First-principles data

DFT (r2SCAN) gives TiGe3 (P-1) a formation energy per atom of -0.22 eV per atom. DFT (r2SCAN) gives BiZr2O2 (I4/mmm, #139) a formation energy per atom of -2.37 eV per atom. r2SCAN+rVV10 gives RbScS2 (R-3m) a formation energy per atom of -2.02 eV per atom. DFT (r2SCAN) gives MgSc2O4 (Cmc21, #36) a formation energy per atom of -3.53 eV per atom. DFT (r2SCAN) predicts that MoN12 (R-3, #148) has a formation energy per atom of -0.04 eV per atom. DFT (r2SCAN) predicts that Cu7O3 (Pmmm, #47) has a formation energy per atom of -0.42 eV per atom. DFT (r2SCAN) predicts that CoMnFeCrN4 (P3m1, #156) has a formation energy per atom of -0.27 eV per atom. r2SCAN+rVV10 gives AgCu2AsS4 (I-4, #82) a formation energy per atom of -0.21 eV per atom. DFT (r2SCAN) predicts that MnCoNi2Si2 (P-3m1, #164) has a formation energy per atom of -0.47 eV per atom. r2SCAN+rVV10 predicts that Ru3Bi5 (P-3, #147) has a formation energy per atom of 0.05 eV per atom. DFT (r2SCAN) predicts that SrCu(SO3)2 (C2/c, #15) has a formation energy per atom of -1.66 eV per atom. DFT (r2SCAN) gives Ba3La2Sb4 (R3, #146) a formation energy per atom of -1.32 eV per atom.